Simulation summary

compound & case & functional & remark & log10 of the upper-bound first-order rate constant (s⁻¹) at 300 °C under 100 Pa of N$_2$ \\
\hline
gas-phase reaction N(CH3)3 → CH3N(CH2)CH3 + H & - & a collision-limit estimate on ωB97M(2)//PBE0-D3(BJ) with Lindemann falloff & not checked against measurements & -17.6 \\
gas-phase reaction Al(C2H5)2I → Al(C2H5)I + C2H5 & - & a collision-limit estimate on ωB97M(2)//PBE0-D3(BJ) with Lindemann falloff & not checked against measurements & -8.7 \\
gas-phase reaction Al(N(CH3)2)F2 → AlF2 + N(CH3)2 & - & a collision-limit estimate on CCSD(T)//PBE0-D3(BJ) with Lindemann falloff & not checked against measurements & -16.4 \\
gas-phase reaction cyclo[C(CH3)(SiCl3)CHCHCHCH] → cyclo[C(SiCl3)CHCHCHCH] + CH3 & - & a collision-limit estimate on CCSD(T)//PBE0-D3(BJ) with Lindemann falloff & not checked against measurements & -7.7 \\
the gas-phase reaction Cu(P(CH3)3)Cp → Cu(P(CH3)3) + Cp & - & a collision-limit estimate on PBE0-D3(BJ) with Lindemann falloff & not checked against measurements & -10.9 \\
the gas-phase reaction Pt(acac)2 → Pt(CH3C(O)CHCO)(acac) + CH3 & acac: acetylacetonate & a collision-limit estimate on PBE0-D3(BJ) with Lindemann falloff & not checked against measurements & -9.3 \\
the gas-phase reaction Mo((CH3)3CN)2(N(CH3)2)2 → Mo(CH3C(CH3)N)((CH3)3CN)(N(CH3)2)2 + CH3 & - & a collision-limit estimate on PBE0-D3(BJ) with Lindemann falloff & not checked against measurements & -3.1 \\
gas-phase reaction Ru(EtCp)2 → Ru(cyclo[C(CH2)CHCHCHCH])(EtCp) + CH3 & - & a collision-limit estimate on ωB97M(2)//PBE0-D3(BJ) with Lindemann falloff & not checked against measurements & -11.9 \\